First-principles data

## Mn2Fe2Co [I4/mmm], Re_Mn center, site fraction 1/10
PBEsol+DMFT results
largest lasting moment of a d shell in the paramagnet: 1.964 μB
largest instantaneous moment of a d shell: 2.465 μB

## Sr2TiPbO6 [P2_1/c], Va_O[0] center (site 3 of 3), 40-atom supercell, elemental reference states
r2SCAN results
defect formation energy: 2.2 eV

## ullmannite-type IrBiTe, Va_Ir[0] center, 48-atom supercell, elemental reference states
PBEsol results
defect formation energy: 1.8 eV

## L12 TiPd3 (311) [Pm-3m], 7.0 Å thin film
HSE06 results
remark: doubtful: it includes the strain energy of another functional's geometry
surface energy: 1.9 J/m2

## Cs2MnSe2 [Ibam]
HSE06 results
remark: not the ground state
calculated widest gap near the Fermi level: 2.708 eV
calculated gap between filled and empty levels: 2.708 eV
largest spin moment on one atom: 4.535 μB

## Sr2FeAs2O6 [C2/m], neutral O interstitial, 33-atom cell, from the pure elements
HSE06 results
remark: doubtful: it includes the strain energy of another functional's geometry
defect formation energy: -1.6 eV

## wurtz-kesterite Ag2FeSiS4, Va_S[0] center (site 3 of 4), supercell of 32 atoms
r2SCAN results
density of states within about 0.4 eV of the Fermi level: 0.149 states/eV per atom
spin polarisation near the Fermi level: -98.45 %
net spin moment of the cell: 16 μB
largest spin moment on one atom: 3.367 μB

## Si4C3Ge [Pm], neutral Si vacancy (site 4 of 8), 32-atom cell, from the pure elements
r2SCAN results
defect formation energy: 0.9 eV

## NbW2S4Te2 [Cm], sheet, 2 layers
HSE06 results
work function: 5.6 eV

## MoCoGa (110) [F-43m], 9.8 Å thin film
r²SCAN+rVV10 results
work function: 4.6 eV

## Ti5Ni3 (110) [P4/mmm], 6.3 Å thin film
PBEsol results
work function: 3.9 eV

## TaMoTe4, Sb_Te center (site 2 of 4) in a sheet, site fraction 1/24
LDA results
density of states within about 0.4 eV of the Fermi level: 0.444 states/eV per atom

## ordered Bi3CuSi0.5Ge0.5Se7 [P3]
HSE12 results
remark: doubtful: it includes the strain energy of another functional's geometry
energy of mixing from Bi3CuSiSe7 and Bi3CuGeSe7 in the P63 structure: 0.156 meV/atom

## GeFCl [P1], neutral Cl vacancy (2-fold site), 36-atom cell, from the pure elements
LDA results
remark: doubtful: it includes the strain energy of another functional's geometry
defect formation energy: 3.6 eV

## Ti2Pt9Ge [P4/mmm], Cu_Pt center (site 1 of 4), site fraction 1/18
HSE06 results
substitution energy: 0.3 eV

## In3Se4, Pb_In center (6-fold site) in a sheet, site fraction 1/12
LDA results
substitution energy: 0.3 eV

## V3Cr4 (11-20) [R3m], 10.1 Å thin film
PBEsol results
density of states within about 0.2 eV of the Fermi level: 0.929 states/eV per atom

## SrPdCuGe2 (100) [I-4m2], 4.3 Å thin film
HSE12 results
density of states within about 0.2 eV of the Fermi level: 0.326 states/eV per atom

## InGa3N3As [Cm], P_N center (next to 3 Ga and 1 In), site fraction 1/12
r2SCAN results
lattice constant a: 12.79 Å
lattice constant b: 3.573 Å
lattice constant c: 6.063 Å
mean distance from the doped site to its 4 nearest neighbours: 2.359 Å
change in volume per atom: 3.548 %

## ordered PtS0.5SeTe0.5 [Pm], Se_i[0] center, supercell of 24 atoms
r²SCAN+D3(BJ) results
largest shift of a host atom: 1.520 Å

## BeO [F-43m], (110) surface, 8.1 Å film
LAK results
ionization energy: 7.7 eV

## FeCo7Ni2 [P-1], Au substituting for Co (next to 9 Co, 1 Fe and 2 Ni), 1 in 21
r2SCAN results
lattice constant a: 4.308 Å
lattice constant b: 4.348 Å
lattice constant c: 6.581 Å
mean distance from the doped site to its 12 nearest neighbours: 2.577 Å
change in volume per atom: 2.309 %

## TiWMo2Co12 [P-6m2], Ta_Mo center, site fraction 1/6
MACE-MPA-0 (machine-learned potential) results
substitution energy: -0.7 eV

## Ta2IrAl3 (10-10) [P6_3/mmc], 4.4 Å thin film
r2SCAN results
mean distance to the nearest neighbour: 2.521 Å
distance between the film's outermost nuclei: 3.031 Å
shortest distance between two atoms: 2.470 Å